formula & space group & case & experiment & method & remark & mean electron mass [m_e] \\
\hline
SnSi9 & I-4m2 & - & - & PBE & doubtful: the gap is so narrow that the bands may be inverted & 0.29 \\
Ge1 O1 & Pmn2₁ & - & - & LDA & - & 0.38 \\
CsLaZr2O6 & Amm2 & - & - & PBE & doubtful & 0.80 \\
Ge1 O4 Si1 & Pmn2₁ & - & - & LDA & - & 0.37 \\
Mg3SSeTe & P3m1 & - & - & PBE & - & 0.21 \\
PCl3 & R-3 & at 1 GPa & - & optB88-vdW & - & 1.61 \\
In5AlAs6 & P-4m2 & at 6 GPa & - & r2SCAN & - & 0.06 \\
C2 K2 Pt1 & P3̄m1 & +1.8% shear strain between [11-20] and [1-100] & - & SCAN & doubtful & 0.22 \\
Mg1 O2 Zn1 & Cm & at 3 GPa & - & PBEsol & - & 0.27 \\
cubic perovskite BaTiO₃ & - & -3% biaxial strain in the (110) plane & unstrained BaTiO3 (P4mm): electron mass = 6.5 m_e & GLLB-SC & - & 0.70 \\
O4 Ti1 Zr1 & Pmmn & - & - & r2SCAN & - & 1.03 \\
chalcopyrite MgSiP₂ & I4̄2d & -1.5% biaxial strain in the (001) plane & - & LDA & - & 0.34 \\
Hg2 Mg4 S1 Se1 Te4 & C2 & - & - & PBEsol & - & 0.12 \\
Br1 Cl3 In4 & P4/mmm & at 3 GPa & - & PBEsol & doubtful & 0.09 \\
As1 Nb2 O10 Ta1 & Pm & at 8 GPa & - & PBEsol & - & 0.78 \\
Hg1 S4 Zn3 & P3m1 & - & - & GLLB-SC & - & 0.17 \\
Ga2 S1 Se1 & P6̄m2 & - & - & PBE+D3(BJ) & - & 0.16 \\
BaMgTi2O6 & Pmm2 & - & - & PBE & doubtful & 1.02 \\
Al2 La1 O6 Y1 & P4/mmm & - & - & r2SCAN & - & 0.52 \\
alpha-Si₃N₄ & - & -1.2% uniaxial strain along [0001] & Si3N4 (amorphous): electron mass = 0.5 m_e (film, approximate value) & PBE & - & 0.70 \\
Hf1 O4 Ti1 & R3̄m & - & - & r2SCAN & - & 1.18 \\
Mg1 O5 Zn4 & P3m1 & - & - & PBE & - & 0.20 \\
Al1 Ga2 In1 O6 & R3 & -3% uniaxial strain along [0001] & - & PBEsol & - & 0.26 \\
Ge1 O8 Sn3 & Pmmm & - & - & r2SCAN & - & 0.21 \\
Hf1 O8 Si3 & P3 & on the lattice of GeSi3O8 & - & PBEsol & - & 0.58 \\
Ba1 O6 Sr1 Zr2 & P4/mmm & on the lattice of BaSrTi2O6 & - & PBEsol & - & 0.43 \\
Ge1 Si1 & Imm2 & +0.5% biaxial strain in the (010) plane & - & GFN1-xTB (tight binding) & doubtful: the gap is so narrow that the bands may be inverted & 0.26 \\
La1 O6 Pb2 Ta1 & C2/m & on the lattice of Ba2LaTaO6 & - & revPBE & - & 0.38 \\
Mg5 S1 Te4 & R3m & - & - & LDA & - & 0.23 \\
Sb1 Sc1 Se3 & - & two-dimensional structure & - & optB86b-vdW & - & 0.20 \\
Tl2SrPbI6 & C2/m & -3% biaxial strain in the (001) plane & - & r2SCAN & - & 0.35 \\
Cd2 Cl8 K1 Y1 & Cm & - & - & PBE & - & 0.54 \\